According to rev-vdW-DF2, Ir_Mo in Mo3Si(110) (Si-terminated, site depth 2.4 Å) has a vertical offset of Ir above the highest atoms of the clean substrate of -2.41 Å, an off-centre displacement of the iridium atom of 0.06 Å, a shortest Ir–Si distance of 2.47 Å, a shortest Ir–Mo distance of 2.55 Å, a QTAIM charge of Ir of -1.14 e and a largest shift in a host atom's position of 0.19 Å.